Simulation summary

* C₂MnSc (Amm2, No. 38): r²SCAN shear modulus 101 GPa, Young's modulus 248 GPa
* Mn3RhH (Ama2): r²SCAN shear modulus 59 GPa, Young's modulus 151 GPa
* ZnInPTe (Pmn21): r2SCAN+rVV10 shear modulus 29 GPa, Young's modulus 75 GPa
* AlGeO₃ (P3̄1m, No. 162): r²SCAN shear modulus 77 GPa, Young's modulus 197 GPa